the reaction Ir(CH2CHCH2)(CO)3* → Ir(CH2CHCH2)(CO)2* + CO* on Ir(211) precovered with 7.7 CO per nm², 1.82 nm² cell by harmonic transition-state theory on RPBE//rev-vdW-DF2 (remark: may be too fast, as any rise to the separated fragments isn't counted) -> log10 of the reactive uptake coefficient at 300 °C, excluding site blocking by the layer -18.7
the reaction SiH4* → SiH3* + H* on Ru(0001) precovered with 3.1 Me-amd per nm², 1.59 nm² cell, Me-amd: N,N'-dimethylacetamidinate by harmonic transition-state theory on r2SCAN+rVV10//rev-vdW-DF2 (remark: the same calculation in rev-vdW-DF2 missed its lab check on clean surfaces' barriers; any barrier to entering the layer is left out) -> log10 of the reactive uptake coefficient at 300 °C, excluding site blocking by the layer 0.0
(CH3)3CNH2(ads) → CH3C(CH2)(CH3)NH2(ads) + H(ads) on Mo(110) at a CO precoverage of 10.7 nm⁻², 1.12 nm² cell by harmonic transition-state theory on optB88-vdW//rev-vdW-DF2 (remark: the same calculation in rev-vdW-DF2 missed its lab check on clean surfaces' barriers; any barrier to entering the layer is left out; may be too fast, as any rise to the separated fragments isn't counted) -> log10 of the reactive uptake coefficient at 300 °C, excluding site blocking by the layer -10.0
NH3* → NH2* + H* step on the (111) facet of Rh precovered with 1.3 hfac per nm², 1.57 nm² cell, hfac: hexafluoroacetylacetonate by harmonic transition-state theory on RPBE//rev-vdW-DF2 (remark: any barrier to entering the layer is left out) -> log10 of the reactive uptake coefficient at 300 °C, excluding site blocking by the layer -9.2